{"formula": "SrPbSn2O6", "sg": "I-42m", "xc": "PBEsol", "volume per atom [Å³/atom]": 13}
{"formula": "Ta3Mo5", "sg": "Pmmm", "xc": "AM05", "volume per atom [Å³/atom]": 16}
{"formula": "Fe4Co3Ni", "sg": "Im-3m", "xc": "EAM (force field)", "volume per atom [Å³/atom]": 11}
{"formula": "Na2AgScF6", "sg": "Fm-3m", "xc": "PBE", "volume per atom [Å³/atom]": 17}